DFT results

formula & system & functional & remark & result \\
\hline
bond cleavage in MoNI* yielding MoN* and I* on the Mo/N-terminated (001) facet of β-phase Mo$_{2}$N & - & harmonic transition-state theory on r2SCAN+rVV10//rev-vdW-DF2 & the same calculation in rev-vdW-DF2 missed its lab check on barriers & log10 k$_{f}$(200 °C) in s⁻¹ 9.5; log10 k$_{f}$(300 °C) in s⁻¹ 10.0; log10 k$_{f}$(400 °C) in s⁻¹ 10.4; log10 of the backward rate constant in site⁻¹ s⁻¹ at 300 °C and unit coverages 11.7 \\
Al/Ir-terminated IrAl(110): Al(Me-amd)(C$_{2}$H$_{5}$)* -> Al(C$_{2}$H$_{5}$)* + Me-amd* & Me-amd: N,N'-dimethylacetamidinate & harmonic transition-state theory on rev-vdW-DF2 & this method missed its lab check on barriers; the saddle has no imaginary mode on a rigid slab & log10 k$_{f}$(200 °C) in s⁻¹ 10.7; log10 k$_{f}$(300 °C) in s⁻¹ 11.1; log10 k$_{f}$(400 °C) in s⁻¹ 11.4; log10 of the backward rate constant in site⁻¹ s⁻¹ at 300 °C and unit coverages 9.8 \\
surface reaction HfHCl_ads → HfH_ads + Cl_ads on HfN(100), Hf/N termination & - & harmonic transition-state theory on r2SCAN+rVV10//rev-vdW-DF2 & the same calculation in rev-vdW-DF2 missed its lab check on barriers; the program warned about an electronic state & log10 k$_{f}$(200 °C) in s⁻¹ 0.5; log10 k$_{f}$(300 °C) in s⁻¹ 2.7; log10 k$_{f}$(400 °C) in s⁻¹ 4.1; log10 of the backward rate constant in site⁻¹ s⁻¹ at 300 °C and unit coverages 9.2 \\
the reaction Pt(cod)* → Pt(cyclo[CH2CH2CHCHCH2CHCHCH])* + H* on Si-terminated PtSi(011) (axes b < a < c) & cod: 1,5-cyclooctadiene & harmonic transition-state theory on RPBE//rev-vdW-DF2 & - & log10 k$_{f}$(200 °C) in s⁻¹ -3.0; log10 k$_{f}$(300 °C) in s⁻¹ -0.3; log10 k$_{f}$(400 °C) in s⁻¹ 1.6; log10 of the backward rate constant in site⁻¹ s⁻¹ at 300 °C and unit coverages -0.5 \\
cyclo[C(CH$_{2}$CH)CH(O)CHCHCHCH]_ads → cyclo[C(CHCH)CH(O)CHCHCHCH]_ads + H_ads at the ruthenium (10$\bar{1}$1) surface & - & harmonic transition-state theory on r2SCAN+rVV10//rev-vdW-DF2 & the same calculation in rev-vdW-DF2 missed its lab check on barriers & log10 k$_{f}$(200 °C) in s⁻¹ 10.8; log10 k$_{f}$(300 °C) in s⁻¹ 11.2; log10 k$_{f}$(400 °C) in s⁻¹ 11.5; log10 of the backward rate constant in site⁻¹ s⁻¹ at 300 °C and unit coverages 3.8 \\
dissociation of adsorbed CH$_{3}$C(CH$_{3}$)N into adsorbed CH$_{3}$C(CH$_{2}$)N and H on W(110) & - & harmonic transition-state theory on optB88-vdW//rev-vdW-DF2 & the same calculation in rev-vdW-DF2 missed its lab check on barriers & log10 k$_{f}$(200 °C) in s⁻¹ 7.2; log10 k$_{f}$(300 °C) in s⁻¹ 8.2; log10 k$_{f}$(400 °C) in s⁻¹ 8.9; log10 of the backward rate constant in site⁻¹ s⁻¹ at 300 °C and unit coverages 2.7 \\
the reaction SiCl3N(CH3)2* → SiCl2N(CH3)2* + Cl* on Si/Ti-terminated C54-TiSi2(131) (axes a < b < c) & - & harmonic transition-state theory on optB88-vdW//rev-vdW-DF2 & the same calculation in rev-vdW-DF2 missed its lab check on barriers & log10 k$_{f}$(200 °C) in s⁻¹ 10.7; log10 k$_{f}$(300 °C) in s⁻¹ 11.0; log10 k$_{f}$(400 °C) in s⁻¹ 11.2; log10 of the backward rate constant in site⁻¹ s⁻¹ at 300 °C and unit coverages -8.5; log10 of the fraction of gas-phase collisions with the surface that lead to reaction at 300 °C 0.0 \\
reaction Ir(acac)(CO)2* → Ir(CO)2* + acac* on Ir(111) precovered with 1.2 acac per nm² & 1.61 nm² cell, acac: acetylacetonate & harmonic transition-state theory on optB88-vdW//rev-vdW-DF2 & the same calculation in rev-vdW-DF2 missed its lab check on clean surfaces' barriers; the saddle has no imaginary mode on a rigid slab; DFT didn't follow the whole path; may be too fast, as any rise to the separated fragments isn't counted & log10 k$_{f}$(200 °C) in s⁻¹ 0.9; log10 k$_{f}$(300 °C) in s⁻¹ 2.8; log10 k$_{f}$(400 °C) in s⁻¹ 4.2; common logarithm of the reaction probability per surface collision from the gas phase at 300 °C, layer blocking not included 0.0 \\
reaction RhCp(CO)2* → RhCp(CO)* + CO* on Rh(111) precovered with 10.2 O per nm² & periodic surface cell of 1.57 square nanometres & harmonic transition-state theory on RPBE//rev-vdW-DF2 & may be too fast, as any rise to the separated fragments isn't counted; the reactant is unbound in this method, so this means little & log10 k$_{f}$(200 °C) in s⁻¹ 9.8; log10 k$_{f}$(300 °C) in s⁻¹ 10.3; log10 k$_{f}$(400 °C) in s⁻¹ 10.6 \\
reaction Co(cyclo[CCHCHCHCH])* → Co* + cyclo[CCHCHCHCH]* on Co/Si-terminated CoSi(100) precovered with 15.4 Si per nm² & periodic surface cell of 1.17 square nanometres & harmonic transition-state theory on optB88-vdW//rev-vdW-DF2 & the same calculation in rev-vdW-DF2 missed its lab check on clean surfaces' barriers; the surface itself rearranges; the barrier may be too high, as the path starts above the reactants' lowest state; the saddle has no imaginary mode on a rigid slab & log10 k$_{f}$(200 °C) in s⁻¹ -6.7; log10 k$_{f}$(300 °C) in s⁻¹ -3.3; log10 k$_{f}$(400 °C) in s⁻¹ -0.9 \\
Hacac* → acac* + H* on the Co(0001) surface & Hacac: acetylacetone (enol), acac: acetylacetonate & harmonic transition-state theory on optB88-vdW//rev-vdW-DF2 & the same calculation in rev-vdW-DF2 missed its lab check on barriers & log10 k$_{f}$(200 °C) in s⁻¹ 7.5; log10 k$_{f}$(300 °C) in s⁻¹ 8.6; log10 k$_{f}$(400 °C) in s⁻¹ 9.3; log10 of the backward rate constant in site⁻¹ s⁻¹ at 300 °C and unit coverages 2.0; log10 of the fraction of gas-phase collisions with the surface that lead to reaction at 300 °C -0.9 \\
reaction Al(N(CH3)2)(EtCp)* → Al(EtCp)* + N(CH3)2* on Al/Ni-terminated NiAl(110) & - & harmonic transition-state theory on optB88-vdW//rev-vdW-DF2 & the same calculation in rev-vdW-DF2 missed its lab check on barriers & log10 k$_{f}$(200 °C) in s⁻¹ 5.4; log10 k$_{f}$(300 °C) in s⁻¹ 6.7; log10 k$_{f}$(400 °C) in s⁻¹ 7.6; log10 of the backward rate constant in site⁻¹ s⁻¹ at 300 °C and unit coverages 10.2 \\
the reaction SiCl3N(CH3)2* → SiCl2N(CH3)2* + Cl* on Si-terminated tetragonal MoSi2(112) & - & harmonic transition-state theory on rev-vdW-DF2 & this method missed its lab check on barriers; the saddle is mainly another motion than the bond's breaking & log10 k$_{f}$(200 °C) in s⁻¹ 5.5; log10 k$_{f}$(300 °C) in s⁻¹ 6.7; log10 k$_{f}$(400 °C) in s⁻¹ 7.5; log10 of the backward rate constant in site⁻¹ s⁻¹ at 300 °C and unit coverages -5.4; log10 of the fraction of gas-phase collisions with the surface that lead to reaction at 300 °C -3.9 \\
the reaction PO* → O* + P* on Si-terminated IrSi(011) (axes b < a < c) & - & harmonic transition-state theory on rev-vdW-DF2 & this method missed its lab check on barriers & log10 k$_{f}$(200 °C) in s⁻¹ -0.6; log10 k$_{f}$(300 °C) in s⁻¹ 1.8; log10 k$_{f}$(400 °C) in s⁻¹ 3.6; log10 of the backward rate constant in site⁻¹ s⁻¹ at 300 °C and unit coverages 12.6 \\
the reaction CH2NCH* → CH2NC* + H* on Ni/Si-terminated NiSi(010) (axes b < a < c) & - & harmonic transition-state theory on RPBE//rev-vdW-DF2 & - & log10 k$_{f}$(200 °C) in s⁻¹ 1.4; log10 k$_{f}$(300 °C) in s⁻¹ 3.5; log10 k$_{f}$(400 °C) in s⁻¹ 5.0; log10 of the backward rate constant in site⁻¹ s⁻¹ at 300 °C and unit coverages 5.5 \\
the reaction CH3CH2CHCH2* → CH3CHCHCH2* + H* on Mo(110) & - & harmonic transition-state theory on rev-vdW-DF2 & this method missed its lab check on barriers & log10 k$_{f}$(200 °C) in s⁻¹ 11.0; log10 k$_{f}$(300 °C) in s⁻¹ 11.5; log10 k$_{f}$(400 °C) in s⁻¹ 11.9; log10 of the backward rate constant in site⁻¹ s⁻¹ at 300 °C and unit coverages 5.5; log10 of the fraction of gas-phase collisions with the surface that lead to reaction at 300 °C 0.0 \\
the reaction TiI4* → TiI3* + I* on Al-terminated γ-TiAl(110) & - & harmonic transition-state theory on RPBE//rev-vdW-DF2 & may include the slab's own magnetism; an adsorbed state has a lower form, perhaps behind a barrier; DFT didn't follow the whole path & log10 k$_{f}$(200 °C) in s⁻¹ 9.6; log10 k$_{f}$(300 °C) in s⁻¹ 10.0; log10 k$_{f}$(400 °C) in s⁻¹ 10.3 \\
SiH$_{4}$* + Cl* → SiH$_{3}$* + HCl* on Si-terminated NbSi$_{2}$(10$\bar{1}$2) & - & harmonic transition-state theory on r2SCAN+rVV10//rev-vdW-DF2 & the same calculation in rev-vdW-DF2 missed its lab check on barriers; only an estimate, as no saddle converged & log10 of the site-normalized forward rate constant in s⁻¹ at unit coverages, 200 °C -1.0; log10 of the site-normalized forward rate constant in s⁻¹ at unit coverages, 300 °C 1.6; log10 of the site-normalized forward rate constant in s⁻¹ at unit coverages, 400 °C 3.5; log10 of the backward rate constant in site⁻¹ s⁻¹ at 300 °C and unit coverages 10.7 \\
CH$_{3}$N(C)CH$_{2}$CH$_{2}$N(C)CH$_{2}$* fragmentation step giving CH$_{3}$N(C)CH$_{2}$CH$_{2}$NC* + CH$_{2}$* on a CoAl(110) slab with an Al/Co mixed termination & - & harmonic transition-state theory on optB88-vdW//rev-vdW-DF2 & the same calculation in rev-vdW-DF2 missed its lab check on barriers & log10 k$_{f}$(200 °C) in s⁻¹ 5.0; log10 k$_{f}$(300 °C) in s⁻¹ 6.4; log10 k$_{f}$(400 °C) in s⁻¹ 7.4; log10 of the backward rate constant in site⁻¹ s⁻¹ at 300 °C and unit coverages 0.0 \\
conversion of adsorbed Ti(NH)Cl and adsorbed hydrogen into adsorbed Ti(NH) and adsorbed HCl on N/Ti-terminated TiN(100) & - & harmonic transition-state theory on rev-vdW-DF2 & this method missed its lab check on barriers; the saddle is only one stage's, and another may be higher; freeing the products takes more than this barrier; a lower minimum lies just before the saddle; DFT didn't follow the whole path; a reactant or product has no intact minimum & log10 of the site-normalized forward rate constant in s⁻¹ at unit coverages, 200 °C -10.4; log10 of the site-normalized forward rate constant in s⁻¹ at unit coverages, 300 °C -6.1; log10 of the site-normalized forward rate constant in s⁻¹ at unit coverages, 400 °C -3.1 \\
the reaction CH2CH* → C2H2* + H* on Si-terminated NiSi2(111) & - & harmonic transition-state theory on rev-vdW-DF2 & this method missed its lab check on barriers & log10 k$_{f}$(200 °C) in s⁻¹ -1.0; log10 k$_{f}$(300 °C) in s⁻¹ 1.2; log10 k$_{f}$(400 °C) in s⁻¹ 2.8; log10 of the backward rate constant in site⁻¹ s⁻¹ at 300 °C and unit coverages 5.0 \\
reaction CH3NH* → CH3N* + H* on Si-terminated ZrSi2(021) (axes c < a < b) & - & harmonic transition-state theory on RPBE//rev-vdW-DF2 & - & log10 k$_{f}$(200 °C) in s⁻¹ 0.1; log10 k$_{f}$(300 °C) in s⁻¹ 2.4; log10 k$_{f}$(400 °C) in s⁻¹ 4.0; log10 of the backward rate constant in site⁻¹ s⁻¹ at 300 °C and unit coverages 1.6 \\
reaction Ta(CH3NCH2)(N(CH3)2)4* → Ta(N(CH3)2)4* + CH3NCH2* on Al-terminated Al3Ta(110) & - & harmonic transition-state theory on r2SCAN+rVV10//rev-vdW-DF2 & the same calculation in rev-vdW-DF2 missed its lab check on barriers & log10 k$_{f}$(200 °C) in s⁻¹ 3.0; log10 k$_{f}$(300 °C) in s⁻¹ 5.0; log10 k$_{f}$(400 °C) in s⁻¹ 6.4; log10 of the backward rate constant in site⁻¹ s⁻¹ at 300 °C and unit coverages -1.3 \\
CH$_{3}$C(CH$_{2}$)CH$_{3}$_ads → CH$_{3}$C(CH$_{2}$)CH$_{2}$_ads + H_ads step on the Ru/Si-terminated surface of CsCl-type RuSi(110) & - & harmonic transition-state theory on RPBE//rev-vdW-DF2 & the reactant is unbound in this method, so this means little & log10 k$_{f}$(200 °C) in s⁻¹ 3.0; log10 k$_{f}$(300 °C) in s⁻¹ 4.6; log10 k$_{f}$(400 °C) in s⁻¹ 5.8 \\